{"compound": "BaCa4Zn2", "space_group": "Cmmm", "method": "DFT-r2SCAN", "avg. Bader charge (Ba) [e]": 1.03, "avg. Bader charge (Ca) [e]": 0.69, "avg. Bader charge (Zn) [e]": -1.74}
{"compound": "RbPtUTe3", "space_group": "Cmcm", "method": "r²SCAN+rVV10", "avg. Bader charge (Rb) [e]": 0.79, "avg. Bader charge (Pt) [e]": -0.68, "avg. Bader charge (U) [e]": 1.71, "avg. Bader charge (Te) [e]": -0.61}
{"compound": "MgZnGa5", "space_group": "P4/mmm", "method": "DFT-r2SCAN", "avg. Bader charge (Mg) [e]": 1.57, "avg. Bader charge (Zn) [e]": -0.02, "avg. Bader charge (Ga) [e]": -0.31}
{"compound": "RhPd6Au", "space_group": "P4/mmm", "method": "DFT-r2SCAN", "avg. Bader charge (Rh) [e]": 0.16, "avg. Bader charge (Pd) [e]": 0.00, "avg. Bader charge (Au) [e]": -0.19}
{"compound": "ordered Mg0.5Zn2.5Zr2", "space_group": "P4/mmm", "method": "DFT-r2SCAN", "avg. Bader charge (Mg) [e]": 1.54, "avg. Bader charge (Zr) [e]": 1.09, "avg. Bader charge (Zn) [e]": -1.18}
{"compound": "Cu2AgZn", "space_group": "Cmcm", "method": "DFT-r2SCAN", "avg. Bader charge (Cu) [e]": -0.01, "avg. Bader charge (Ag) [e]": -0.26, "avg. Bader charge (Zn) [e]": 0.28}
{"compound": "C26H30I6N4S2", "space_group": "P-1", "method": "r²SCAN+rVV10", "avg. Bader charge (C) [e]": 0.14, "avg. Bader charge (H) [e]": 0.05, "avg. Bader charge (N) [e]": -1.25, "avg. Bader charge (S) [e]": 0.61, "avg. Bader charge (I) [e]": -0.25}
{"compound": "Sc4Pt3Cu", "space_group": "Pm", "method": "DFT-r2SCAN", "avg. Bader charge (Sc) [e]": 1.62, "avg. Bader charge (Pt) [e]": -1.85, "avg. Bader charge (Cu) [e]": -0.92}
{"compound": "Rb2KRhF6", "space_group": "Fm-3m", "method": "DFT-r2SCAN", "avg. Bader charge (Rb) [e]": 0.92, "avg. Bader charge (K) [e]": 0.89, "avg. Bader charge (Rh) [e]": 1.65, "avg. Bader charge (F) [e]": -0.73}
{"compound": "LiPbUS4", "space_group": "Imma", "method": "DFT-r2SCAN", "avg. Bader charge (Li) [e]": 0.91, "avg. Bader charge (Pb) [e]": 1.15, "avg. Bader charge (U) [e]": 2.19, "avg. Bader charge (S) [e]": -1.06}
{"compound": "CuTaNbTe4", "space_group": "Pm", "method": "DFT-r2SCAN", "avg. Bader charge (Cu) [e]": 0.21, "avg. Bader charge (Ta) [e]": 1.16, "avg. Bader charge (Nb) [e]": 1.07, "avg. Bader charge (Te) [e]": -0.61}
{"compound": "Ra4CaCu2O6(CO3)", "space_group": "Amm2", "method": "r²SCAN+U", "remark": "Its Cu is formally divalent, but has no moment here. Opposed spins weren't tried, and may lie lower and have a far wider gap, so this state and its values may be false", "avg. Bader charge (Ra) [e]": 1.60, "avg. Bader charge (Ca) [e]": 1.55, "avg. Bader charge (Cu) [e]": 0.81, "avg. Bader charge (C) [e]": 2.31, "avg. Bader charge (O) [e]": -1.32}
{"compound": "SiP2S6", "space_group": "R3", "method": "r²SCAN+rVV10", "avg. Bader charge (Si) [e]": 2.32, "avg. Bader charge (P) [e]": 1.15, "avg. Bader charge (S) [e]": -0.77}
{"compound": "Sr3Pd7Pt2", "space_group": "R-3m", "method": "DFT-r2SCAN", "avg. Bader charge (Sr) [e]": 1.37, "avg. Bader charge (Pd) [e]": -0.45, "avg. Bader charge (Pt) [e]": -0.50}
{"compound": "MgMnAu6", "space_group": "C2/m", "method": "DFT-r2SCAN", "avg. Bader charge (Mg) [e]": 1.65, "avg. Bader charge (Mn) [e]": 1.08, "avg. Bader charge (Au) [e]": -0.46}
{"compound": "Sr2Zn2In", "space_group": "C2/c", "method": "DFT-r2SCAN", "avg. Bader charge (Sr) [e]": 1.28, "avg. Bader charge (Zn) [e]": -0.80, "avg. Bader charge (In) [e]": -0.98}
{"compound": "Ba2NAt", "space_group": "R-3m", "method": "r²SCAN+rVV10", "avg. Bader charge (Ba) [e]": 1.31, "avg. Bader charge (N) [e]": -1.86, "avg. Bader charge (At) [e]": -0.76}
{"compound": "La6Co2In", "space_group": "C2/m", "method": "DFT-r2SCAN", "avg. Bader charge (La) [e]": 0.74, "avg. Bader charge (Co) [e]": -1.40, "avg. Bader charge (In) [e]": -1.66}
{"compound": "Ba4SiI4", "space_group": "C2/m", "method": "r²SCAN+rVV10", "avg. Bader charge (Ba) [e]": 1.34, "avg. Bader charge (Si) [e]": -2.17, "avg. Bader charge (I) [e]": -0.80}
{"compound": "Cs6PdSb2", "space_group": "R-3m", "method": "r²SCAN+rVV10", "avg. Bader charge (Cs) [e]": 0.63, "avg. Bader charge (Pd) [e]": -0.80, "avg. Bader charge (Sb) [e]": -1.48}
{"compound": "YCuMg14O16", "space_group": "P4/mmm", "method": "DFT-r2SCAN", "avg. Bader charge (Y) [e]": 2.14, "avg. Bader charge (Cu) [e]": 0.62, "avg. Bader charge (Mg) [e]": 1.74, "avg. Bader charge (O) [e]": -1.70}
{"compound": "SrLa7Cu3ZnO16", "space_group": "P1", "method": "DFT-r2SCAN", "avg. Bader charge (Sr) [e]": 1.59, "avg. Bader charge (La) [e]": 2.11, "avg. Bader charge (Cu) [e]": 1.19, "avg. Bader charge (Zn) [e]": 1.35, "avg. Bader charge (O) [e]": -1.33}
{"compound": "SrCaIrO6", "space_group": "P-31c", "method": "DFT-r2SCAN", "avg. Bader charge (Sr) [e]": 1.69, "avg. Bader charge (Ca) [e]": 1.60, "avg. Bader charge (Ir) [e]": 2.61, "avg. Bader charge (O) [e]": -0.98}
{"compound": "Ba2Mg7", "space_group": "R-3m", "method": "DFT-r2SCAN", "avg. Bader charge (Ba) [e]": 1.00, "avg. Bader charge (Mg) [e]": -0.29}